Simulation summary

| compound | space group | case | functional | distance between the Ni-Ni neighbours that the load stretches most (at 0% shear strain) [Å] | distance between the Ni-Ni neighbours that the load stretches most (at 1.4% shear strain) [Å] | distance between the Ni-Ni neighbours that the load stretches most (at 3.5% shear strain) [Å] | distance between the Ni-Ni neighbours that the load stretches most (at 7% shear strain) [Å] | distance between the Ni-Ni neighbours that the load stretches most (at 10.5% shear strain) [Å] | distance between the Ni-Ni neighbours that the load stretches most (at 14% shear strain) [Å] |
|---|---|---|---|---|---|---|---|---|---|
| nickel | #225 | pure shear stress on the (001) plane in the [110] direction | DFT (PBEsol) | 2.450 | 2.463 | 2.484 | 2.522 | 2.565 | 2.610 |